We ran DFT (PBE) on tetragonal Al3AsSb2 (P-4m2, tetragonal) (+0.75% axial strain in the [001] direction) and found that its calculated Eg (direct) is 0.737 eV. When a 2D sheet of SnSSe (ε_biax = +3% in plane) is calculated with HSE06@PBE, the calculated Eg (direct) is 1.801 eV. We ran DFT (LDA) on tetragonal HfZrTi2O8 (I-4, tetragonal) (biaxially strained by -2.4% in the (001) plane) and found that its calculated Eg (direct) is 3.327 eV. We ran PBE0@PBE on a 2D sheet of SnPtS3Se (uniaxially strained by +1.5% along a shortest lattice vector) and found that its calculated Eg (direct) is 3.120 eV. We ran hybrid DFT (HSE06) on a sheet of MoTe2 and found that its calculated Eg (direct) is 1.745 eV. We ran DFT (PBEsol) on tetragonal RbMnSb (P4/nmm, tetragonal) and found that its calculated Eg (direct) is 0.697 eV. We ran PBE+D4 on trigonal In4TeSe2S (P3m1, trigonal) and found that its calculated Eg (direct) is 0.233 eV. We ran DFT (PBEsol) on orthorhombic KCO2 (Pbam, orthorhombic) (+4.5% shear deformation between [010] and [001]) and found that its calculated Eg (direct) is 2.731 eV. When alpha-Ga2O3 (biaxially strained by +2.4% in the (0001) plane) is calculated with HSE06@PBE, the calculated Eg (direct) is 4.083 eV. Experiment gives unstrained Ga2O3 (corundum, R-3c) a smallest direct gap of 5.32 eV. We ran hybrid DFT (HSE06) on TiGeSi2O8 (P3m1) and found that its calculated Eg (direct) is 6.290 eV. When zircon (ZrSiO4) (uniaxial strain ∥ [110]: -4.5%, transverse dimensions constant) is calculated with PBE0@PBE, the calculated Eg (direct) is 8.078 eV. We ran GW (G0W0@PBE) on Cu2O (Pn-3m) and found that its calculated Eg (direct) is 1.324 eV. Experiment gives it a band gap of 2.17 eV (300 K, direct). When orthorhombic WMo3S8 (Pmm2, orthorhombic) (biaxially strained by -0.75% in the (010) plane) is calculated with HSE06@PBE, the calculated Eg (direct) is 1.944 eV. We ran DFT (PBEsol) on K2BaSi4 (Ima2) (+1.5% biaxial strain in the (001) plane) and found that its calculated Eg (direct) is 1.272 eV. We ran DFT (r2SCAN) on tetragonal Zr2GeSiO8 (I-4, tetragonal) (-3.6% axial strain in the [001] direction) and found that its calculated Eg (direct) is 4.698 eV. When hexagonal CdS (P63mc, hexagonal) is calculated with DFT (LDA), the calculated Eg (direct) is 0.849 eV. Measurements on CdS (sphalerite, F-43m) find a band gap of 2.42 eV (298 K).